compound, space group, system, theory, remark, "height of the crossing point above the initial-state minimum in the configuration coordinate diagram, electron capture at q = +2 [eV]"
polar orthorhombic HfO₂, "Pca2₁, orthorhombic", "oxygen-site nitrogen, at the O site with 3 Hf neighbors (average distance 2.10 Å), spin moment 1 μB in the +2 charge state and 0 μB in the +1 charge state, with the +2 charge state in a metastable structure", r2SCAN, "such barriers missed their lab check, and real ones can be far lower", 1.95